DFT results

an isolated pair of neutral Ba and Re atoms, lowest electronic state found, classical scattering by the repulsive part of the potential, by centre-of-mass energy / scalar-relativistic LDA (remark: not checked against measurements) / diffusion cross-section Q⁽¹⁾ at E = 100 eV 5.58 Å² / diffusion cross-section Q⁽¹⁾ at E = 300 eV 3.73 Å² / diffusion cross-section Q⁽¹⁾ at E = 1000 eV 2.18 Å² / diffusion cross-section Q⁽¹⁾ at E = 3000 eV 1.23 Å²
β-N4Si3, Cr_Si defect, in its lowest form at each charge / DD-r2SCAN (remark: not checked against measurements) / acceptor ionization energy (0/−) 2.92 eV / pressure coefficient of the energy separation from the VBM up to the (0/-1) level 19 meV/GPa / ∂(E_CBM − ε(0/-1))/∂P -5 meV/GPa
titanium silicide TiSi2 in Cmcm, #63, W_Si defect, the 4c Si site whose nearest neighbor is Si at 2.38 Å / PBEsol + defect scattering theory (remark: not checked against measurements) / isotropic average of the dilute-limit defect resistivity per at.% 39.2 μΩ cm per at.%
the reaction HCOOH* + Cl* → HCOO* + HCl* on W(110) / rev-vdW-DF2 (remark: this method missed its lab check; a lower path, on which other bonds change too, may exist) / Ea relative to separately adsorbed reactants 1.49 eV